Calculated properties

According to mBEEF, a Tl_Pb center (site 4 of 4) in triclinic Pb₄Sn₂S₃Se₃ (space group P1) (site fraction 1/8) (remark: doubtful: it includes the strain energy of another functional's geometry) has a substitution energy E_sub of 0.43 eV. At the HSE06+D3(BJ) level, a Ga_Zn center in β-ZnC₂O₄ (site fraction 1/6) (remark: doubtful: it includes the strain energy of another functional's geometry) shows a substitution energy E_sub of 1.11 eV. At the r2SCAN+SOC level, a Te_S center (site 4 of 4) in monoclinic Hg₂ZnS₂Se (space group Cm) (site fraction 1/12) (remark: doubtful: it includes the strain energy of another functional's geometry) shows a substitution energy E_sub of 0.59 eV. At the r2SCAN+SOC level, a Cd_Au center (next to 5 Au and 6 Cu) in orthorhombic Au₆Cu₅ (space group Immm) (site fraction 1/18) (remark: doubtful: it includes the strain energy of another functional's geometry) shows a substitution energy E_sub of -0.13 eV. At the MACE-MPA-0 (machine-learned potential) level, a Hf_Ti center (6-fold site) in orthorhombic Ti₃Nb₃Si₄ (space group Amm2) (site fraction 1/9) shows a substitution energy E_sub of 0.03 eV. According to r2SCAN+rVV10, a Mn_Ge center (site 5 of 7) in monoclinic Ge₇C₅ (space group Cm) (site fraction 1/21) (remark: doubtful: it includes the strain energy of another functional's geometry) has a substitution energy E_sub of 0.19 eV. At the GGA-PBEsol level, an Ir_Co center (site 1 of 3) in monoclinic RuCo₅Al₆ (space group C2/m) (site fraction 1/15) shows a substitution energy E_sub of -0.60 eV. At the SG4 level, Ga substituting for Si in FeSi (space group Pm-3m) (1 in 16) shows a substitution energy E_sub of 0.76 eV. According to GGA-PBEsol, O substituting for S (next to 4 Sn and 2 Sr) in SrSnS2 (space group Pmc21) (1 in 16) has a substitution energy E_sub of -0.91 eV. According to r2SCAN+SOC, In substituting for Cd in Cd2HgZnSe4 (space group Amm2) (1 in 8) (remark: doubtful: it includes the strain energy of another functional's geometry) has a substitution energy E_sub of 0.78 eV. At the r2SCAN+D3(BJ)+SOC level, a Zn_Al center (site 1 of 2) in triclinic Ga₃Al₂BAs₆ (space group P1) (site fraction 1/4) (remark: doubtful: it includes the strain energy of another functional's geometry) shows a substitution energy E_sub of 1.12 eV. At the HSE level, Co substituting for Rh in V6RhPt (space group Pm-3) (1 in 4) shows a substitution energy E_sub of 1.66 eV. At the r2SCAN+D3(BJ)-ATM level, In substituting for Mg in MgSc2Au4Al (space group R-3m) (1 in 4) (remark: doubtful: it includes the strain energy of another functional's geometry) shows a substitution energy E_sub of 0.31 eV. At the PET-OMat-S (machine-learned potential) level, Ir substituting for In in orthorhombic InS (space group Pnnm) (1 in 16) (remark: doubtful: it relaxed to a cell whose proportions differ from the given one's by over 8%) shows a substitution energy E_sub of 1.50 eV. According to GGA-PBEsol, a Co_Ni center in tetragonal LaSc₂Ni (space group P4/mmm) (site fraction 1/8) has a substitution energy E_sub of 0.23 eV. According to r²SCAN, a Cl_Se center in tetragonal HgZnSe₂ (space group P-4m2) (site fraction 1/16) (remark: doubtful) has a substitution energy E_sub of 0.22 eV. According to OFR2, a Rh_Sn center in stannite-type Cu₂CdSnSe₄ (site fraction 1/4) (remark: doubtful: it includes the strain energy of another functional's geometry) has a substitution energy E_sub of 1.37 eV. At the GGA-PBEsol level, a Bi_Te center (next to 2 Cd and 2 Mg) in orthorhombic MgCd₃Te₄ (space group Amm2) (site fraction 1/16) shows a substitution energy E_sub of 2.23 eV. According to r²SCAN, an Au_Sn center in orthorhombic SnAl₄O₇ (space group Pmn2₁) (site fraction 1/4) has a substitution energy E_sub of 4.69 eV. At the r²SCAN level, Hf substituting for Zr in ZrTi4Co (space group P4/mmm) (1 in 4) (remark: doubtful) shows a substitution energy E_sub of 0.07 eV. At the SOGGA11 level, a Se_O center (2-fold site) in trigonal Ba₃CaGe₂O₈ (space group P-3m1) (site fraction 1/16) shows a substitution energy E_sub of 1.85 eV. According to r²SCAN, Zr substituting for Hf in HfPd4Al3 (space group R-3m) (1 in 4) has a substitution energy E_sub of 0.04 eV. According to AM05, a Hg_In center (site 1 of 2) in rhombohedral In₂PbBr₆ (space group R3) (site fraction 1/8) (remark: doubtful: it includes the strain energy of another functional's geometry) has a substitution energy E_sub of 2.08 eV. At the r2SCAN+SOC level, Sc substituting for Y in YIrBi (space group P31m) (1 in 9) (remark: doubtful: it includes the strain energy of another functional's geometry) shows a substitution energy E_sub of 0.32 eV. According to HSE, a Ge_Nb center in triclinic Nb₂O₅ (space group P-1) (site fraction 1/8) has a substitution energy E_sub of 6.36 eV. According to r2SCAN+SOC, a P_Se center (next to 2 Sc and 4 Y) in tetragonal YScSe₂ (space group P4/mmm) (site fraction 1/16) (remark: doubtful: it includes the strain energy of another functional's geometry) has a substitution energy E_sub of -0.39 eV. At the AM05 level, Zr substituting for Mo in MoAl5 (space group P6322) (1 in 8) (remark: doubtful: it includes the strain energy of another functional's geometry) shows a substitution energy E_sub of 0.29 eV. At the r²SCAN level, Mn substituting for In in In2Si2O7 (space group C2/m) (1 in 6) shows a substitution energy E_sub of 0.06 eV. According to GGA-PBEsol, an Au_Fe center (12-fold site) in cubic Fe₅Al₈ (space group I-43m) (site fraction 1/10) has a substitution energy E_sub of 0.83 eV. At the HSE level, a Cd_Nb center in L12 NbRu₃ (site fraction 1/8) (remark: doubtful) shows a substitution energy E_sub of 3.50 eV. According to SevenNet-l3i5 (machine-learned potential), Zn substituting for Al in Al2CS (space group P-4m2) (1 in 16) has a substitution energy E_sub of 2.34 eV. According to r²SCAN, an In_Nb center in trigonal NbS (space group P-3m1) (site fraction 1/18) has a substitution energy E_sub of 2.60 eV.